According to DFT (r2SCAN), the (0001) facet of Ba$_4$Sr$_8$Ca intermetallic (space group R$\bar{3}$m) (top layer Ba, then Sr, Sr, Sr, Ba and Sr) has a surface energy of 0.4 J m⁻².

According to DFT (r2SCAN), the (101) facet of Y$_5$Ga$_3$ intermetallic (space group P4/ncc) (top layer 2 Y, then Y) has a surface energy of 1.2 J m⁻².

At the r2SCAN+rVV10 level, the (21$\bar{3}$0) facet of wurtzite indium(III) antimonide (space group P6$_3$mc) (top layer InSb, then InSb) shows a surface energy of 0.5 J m⁻².

At the DFT (r2SCAN) level, the (110) facet of TiCuIn intermetallic (space group Cmcm) (top layer In, then Cu) shows a surface energy of 1.6 J m⁻².